DFT results

Zr3Ti3Ta2N2 in Fmmm | HSE06 | computed band gap 0.00 eV
dimagnesium titanate in Imma, -1.6% biaxial strain in the (010) plane | r2SCAN0 | computed band gap 6.19 eV
hexagonal ditungsten trinitride, +3.6% uniaxial strain along [0001], other dimensions held | HISS+SOC | computed band gap 0.00 eV
Sr4CaTe5 in R-3m, on the lattice of Ba4CaTe5 | TM | computed band gap 2.02 eV
In3Al3Sb2As4 in P3m1 | evGW0@r2SCAN | computed band gap 1.05 eV
BaNiO2 in Cmcm, +2.4% biaxial strain in the (100) plane | HSE06 | computed band gap 3.02 eV
α-trilithium nitride | LDA | computed band gap 1.18 eV [expt.: band gap 2.2 eV (300 K)]
TiSnTaSe6 in P3m1 | rVV10 | computed band gap 0.00 eV
Lu2PN2 in I4/mmm | HSE06 | computed band gap 0.00 eV
Sr2Pd3AuBi4 in P-4m2 | HISS | computed band gap 0.00 eV
UAgCu4 in F-43m | PBEsol+SOC (remark: not the ground state) | computed band gap 0.00 eV [expt.: band gap 0 eV (a metal, no gap)]
HfW2CrN2 in P4mm | HSE06 | computed band gap 0.00 eV
C10H7N3 in P-1, -1.2% biaxial strain in the (010) plane | HSE12s | computed band gap 3.04 eV
HfMo2CrN4 in P3m1 | HSE06 | computed band gap 0.00 eV
NbPdAg in I4mm | rSCAN | computed band gap 0.00 eV
Mn2Fe2Pd3 in Imm2, +2.25% shear strain between [100] and [010] | r2SCAN (remark: doubtful: it relaxed to a cell whose proportions differ from the given one's by over 8%) | computed band gap 0.00 eV